Simulation summary

compound	method	remark	result
one Pt atom on suspended single-layer 1H-WSe<sub>2</sub> containing one W vacancy	HSE06+rVV10 on r2SCAN+rVV10 geometries	not checked against measurements; leaving the opening costs more	barrier to pass through the sheet from where it lands (from above) 0.15 eV; barrier to pass through the sheet from where it lands (from below) 0.15 eV
single Co atom on freestanding 1H-WS<sub>2</sub> monolayer with an S divacancy formed by removing the top and bottom S atoms of one column	rev-vdW-DF2 on r2SCAN+rVV10 geometries	not checked against measurements	barrier to pass through the sheet from where it lands 2.30 eV
Rh single atom + V_S(top) in free-standing 1T-SnS<sub>2</sub> monolayer	r2SCAN+rVV10	not checked against measurements; a trap on the path costs more to leave; from below, a trap on the path costs more to leave	barrier to pass through the sheet from where it lands (from above) 1.19 eV; barrier to pass through the sheet from where it lands (from below) 1.03 eV
Al single atom on suspended monolayer h-BN with a single V_N defect	r2SCAN+rVV10	not checked against measurements	barrier to pass through the sheet from where it lands (from above) 2.49 eV; barrier to pass through the sheet from where it lands (from below) 2.49 eV
one Ir atom on free-standing graphene with a six-atom hole (one ring) whose 6 rim atoms each carry one H	rev-vdW-DF2 on r2SCAN+rVV10 geometries	not checked against measurements; a trap on the path costs more to leave; leaving the opening costs more	barrier to pass through the sheet from where it lands 0.38 eV
one W atom on free-standing graphene with a single C vacancy under 4% biaxial tensile strain	HSE06+rVV10 on r2SCAN+rVV10 geometries	not checked against measurements; leaving the opening costs more	barrier to pass through the sheet from where it lands 2.46 eV
K (single atom) / pristine free-standing graphene	r2SCAN+rVV10	not checked against measurements; assumes that the spin changes freely	barrier to pass through the sheet from where it lands 16.15 eV
single Ag atom on freestanding pristine monolayer 1T-HfS<sub>2</sub>	HSE06+rVV10 on r2SCAN+rVV10 geometries	not checked against measurements; may not be converged	barrier to pass through the sheet from where it lands 3.54 eV
V on pristine free-standing 1L h-BN (single atom)	r2SCAN+rVV10	not checked against measurements; assumes that the spin changes freely	barrier to pass through the sheet from where it lands 5.03 eV
single Rh atom on free-standing monolayer 1H-MoS<sub>2</sub> with one S of the top layer substituted by O	RPBE on r2SCAN+rVV10 geometries	not checked against measurements	barrier to pass through the sheet from where it lands (from above) 3.66 eV; barrier to pass through the sheet from where it lands (from below) 4.08 eV
single Au atom on unsupported 1H-phase WS<sub>2</sub> monolayer with a W vacancy and three of the S atoms bonded to it also missing, cut from the upper face	r2SCAN+rVV10	not checked against measurements; from below, a trap on the path costs more to leave; leaving the opening costs more	barrier to pass through the sheet from where it lands (from above) 0.39 eV; barrier to pass through the sheet from where it lands (from below) 0.31 eV
one cobalt atom on free-standing graphene with a six-atom hole (one ring) whose 6 rim atoms are replaced by oxygen	rev-vdW-DF2 on r2SCAN+rVV10 geometries	not checked against measurements; assumes that the spin changes freely	barrier to pass through the sheet from where it lands 0.82 eV
Hf adatom on free-standing DV-graphene with 4 rim C atoms exchanged for O	RPBE on r2SCAN+rVV10 geometries	not checked against measurements; leaving the opening costs more	barrier to pass through the sheet from where it lands 1.20 eV
lone titanium (Ti) atom on free-standing pristine monolayer 1H-WSe<sub>2</sub>, lattice stretched 6% in both in-plane directions	rev-vdW-DF2 on r2SCAN+rVV10 geometries	not checked against measurements; may not be converged; a trap on the path costs more to leave; the highest hop lies on one face, not in the crossing; assumes that the spin changes freely	barrier to pass through the sheet from where it lands 0.48 eV
single W atom on a free-standing 1H-MoS<sub>2</sub> sheet one layer thick, with one S vacancy on its upper face, stretched 2% biaxially	r2SCAN+rVV10	not checked against measurements	barrier to pass through the sheet from where it lands (from above) 2.29 eV; barrier to pass through the sheet from where it lands (from below) 1.98 eV; barrier to pass through the sheet from its deepest site 2.41 eV
InSe monolayer, free-standing, with one top-side Se point vacancy and one Ta atom	RPBE on r2SCAN+rVV10 geometries	not checked against measurements; may not be converged; a trap on the path costs more to leave; from below, a trap on the path costs more to leave	barrier to pass through the sheet from where it lands (from above) 0.51 eV; barrier to pass through the sheet from where it lands (from below) 0.99 eV
one Cu atom on free-standing graphene with a six-atom hole (one ring)	r2SCAN+rVV10	not checked against measurements; the atom falls into the opening, which then holds it; leaving the opening costs more	barrier to pass through the sheet from where it lands 0.00 eV
Y on pristine free-standing 1L h-BN (single atom)	HSE06+rVV10 on r2SCAN+rVV10 geometries	not checked against measurements	barrier to pass through the sheet from where it lands 6.37 eV
one Sb atom on free-standing monolayer 1H-MoS2 with two neighbouring S vacancies in the upper face	HSE06+rVV10 on r2SCAN+rVV10 geometries	not checked against measurements	barrier to pass through the sheet from where it lands (from above) 6.42 eV; barrier to pass through the sheet from where it lands (from below) 3.42 eV
single Ru atom on freestanding 1H-MoS<sub>2</sub> monolayer with an S divacancy formed by removing the top and bottom S atoms of one column	r2SCAN+rVV10	not checked against measurements	barrier to pass through the sheet from where it lands 2.73 eV
Li adatom on free-standing 1H-MoS<sub>2</sub> monolayer with a θ = 21.8° 5-7 tilt GB featuring Mo-Mo bonds	rev-vdW-DF2 on r2SCAN+rVV10 geometries	not checked against measurements	barrier to pass through the sheet from where it lands 1.89 eV
single Sb atom on freestanding pristine monolayer 1T-PtS<sub>2</sub>	r2SCAN+rVV10	not checked against measurements	barrier to pass through the sheet from where it lands 3.01 eV
single Pb atom on freestanding pristine monolayer GaS	rev-vdW-DF2 on r2SCAN+rVV10 geometries	not checked against measurements; assumes that the spin changes freely	barrier to pass through the sheet from where it lands 2.72 eV
one Ir atom on free-standing monolayer h-BN with a single B vacancy, at 4% biaxial tension	HSE06+rVV10 on r2SCAN+rVV10 geometries	not checked against measurements; leaving the opening costs more	barrier to pass through the sheet from where it lands 1.17 eV
Ca on pristine free-standing 1L h-BN (single atom)	RPBE on r2SCAN+rVV10 geometries	not checked against measurements	barrier to pass through the sheet from where it lands 7.58 eV
Ni adatom on free-standing 1H-MoS<sub>2</sub> monolayer with a θ = 21.8° 5-7 tilt GB featuring S-S bonds	r2SCAN+rVV10	not checked against measurements; a trap on the path costs more to leave; leaving the opening costs more	barrier to pass through the sheet from where it lands 0.48 eV
one Mg atom on free-standing monolayer 1T-HfS2 with one S vacancy in the upper face	HSE06+rVV10 on r2SCAN+rVV10 geometries	not checked against measurements; may not be converged; assumes that the spin changes freely	barrier to pass through the sheet from where it lands (from above) 3.26 eV; barrier to pass through the sheet from where it lands (from below) 2.16 eV
Pt adatom on a free-standing 1T-HfS<sub>2</sub> monolayer with a nearest-neighbour S divacancy across the layer, one vacancy in the top and one in the bottom face	r2SCAN+rVV10	not checked against measurements; leaving the opening costs more	barrier to pass through the sheet from where it lands 1.44 eV
single Au atom on suspended monolayer h-BN with a B monovacancy, 6% biaxial tension applied	RPBE on r2SCAN+rVV10 geometries	not checked against measurements; assumes that the spin changes freely; leaving the opening costs more	barrier to pass through the sheet from where it lands 0.44 eV
one Hf atom on suspended single-layer 1H-TaS<sub>2</sub> containing one Ta vacancy	r2SCAN+rVV10 on rev-vdW-DF2 geometries	not checked against measurements; a trap on the path costs more to leave; leaving the opening costs more; noisy, as this method makes the sheet falsely magnetic	barrier to pass through the sheet from where it lands 0.03 eV
one Ag atom on a suspended graphene membrane with a four-atom pore made by removing one C and the three atoms bonded to it	rev-vdW-DF2 on r2SCAN+rVV10 geometries	not checked against measurements; leaving the opening costs more	barrier to pass through the sheet from where it lands 0.04 eV
single Nb atom on freestanding pristine monolayer 1T-TiS<sub>2</sub>	rev-vdW-DF2 on r2SCAN+rVV10 geometries	not checked against measurements; a trap on the path costs more to leave	barrier to pass through the sheet from where it lands 1.11 eV